α-cristobalite SiO2(101) with 4.9 single silanols per nm², band of the antisymmetric Hf-Cl stretch of Cl bonded to Hf (one mode per cell) at the reacting site after the step Mg-O-H* + HfCl4 → Mg-O-HfCl3* + HCl (earlier: MgCp2 binds at O-H and loses Cp as CpH, then H2O replaces the grafted group's Cp with OH, releasing CpH), 1.6 nm² cell by DFT-PBEsol (remark: not checked against measurements; the product may have lower forms; less sure, as it couples to atoms that were held; rough, from few k-points) -> in-plane IR intensity per cell (x + y) 12 km/mol
reaction Ru(tmm)(CO)3* → Ru(tmm)(CO)2* + CO* on Ru(10-15) precovered with 2.4 tmm per nm², 1.69 nm² cell, tmm: trimethylenemethane by optB88-vdW//rev-vdW-DF2 (remark: the same calculation in rev-vdW-DF2 missed its lab check on clean surfaces' barriers; the clean surface's value is doubtful) -> transition-state destabilization relative to the clean surface, both energies referenced to the gas (positive = less stable) 1.49 eV
Si(110) with adsorbed H covering the rest of the surface, band of the O-H stretch of OH bonded to Si (one mode per cell) at the reacting site after the step H2O(g) → OH* + H* (at two bonded surface atoms (bare Si and bare Si)), 1.3 nm² cell by rev-vdW-DF2 (remark: not checked against measurements; the product may have lower forms) -> per-cell infrared absorption intensity for light polarized normal to the surface 0.3 km/mol
clean InP(110), etch step *PH2 + *PH → *P + PH3(g) (PH3 forming from PH2 and a neighbouring PH; once the site has reacted with 3 HF), 1.47 nm² cell by HSE06-D3(BJ)//r²SCAN+rVV10 (remark: not checked against measurements; a better way to the gas may need less; a higher saddle may lie on the way; the initial surface may have a lower form; the reference surface relaxed to a lower form; the saddle covers only a later part of the step) -> overall barrier height with desorption, max(Ej − Ei) for state j after state i 2.20 eV
a-MgAl2O4, reaction Mg-O + HF → Mg-F + H-O of one molecule with one Mg-O bond, at one 2.01 Å bond picked for a low transition state, with the attacked Mg bonded to 5 O, and the leaving O to 2 Al and 1 Mg at angles of 98° and 151° to the bond, before the molecule comes by r²SCAN+rVV10 (remark: a learned potential made the glass) -> partial charge of the attacked magnesium from Bader analysis 1.69 e, QTAIM charge of the leaving O atom -1.66 e
TS-2 of aqueous OH⁻ attack, with N(CH3)4⁺, cleaving the Ge–Si bond in GeH(SiH3)(OH)-SiH3, a SiGe cluster model, 3 further explicit waters, etchant at 1 mol/L, its parts already together, direct path with no adduct; at this point: H transfer by ωB97M-V/SMD//B3LYP-D4 -> intrinsic atomic orbital (IAO) charge on the Ge center 0.98 e, charge of the departing Si atom in the intrinsic atomic orbital basis -0.01 e
clean W(211) surface, recoil ejection of W from the surface, kick along the outward normal to the W atom, which has 8 W-W bonds to the surface and is outermost, 0.98 nm² cell at 0 K, one trajectory after a recoil of 10.59 eV by r²SCAN molecular dynamics -> restoring force on W at 195.63 fs 0.68 eV/Å, restoring force on W at 249.63 fs 0.30 eV/Å
InGaZnO4 (amorphous, quench rate = 3 K/ps), O atom (neighbours Ga at 1.87 Å (which has 4 O), Zn at 1.98 Å (4 O), In at 2.14 Å (5 O), Ga at 2.20 Å (5 O); 2.88 Å from the defect) at an O vacancy with one H 2.5 Å away (charge 0; as H on metal; the missing O was bonded to 3 In; the metals nearest to the vacant site are In at 2.1 Å, In at 2.1 Å, In at 2.2 Å, Zn at 2.9 Å and Ga at 3.5 Å) by HSE06 on r²SCAN geometries (remark: a learned potential made the glass; it may ionize in a larger cell; this form is never the stable one in HSE06) -> s-like net spin within the atom's PAW radius 0.005 electrons, l = 1 projected spin population in the atom's PAW augmentation sphere 0.026 electrons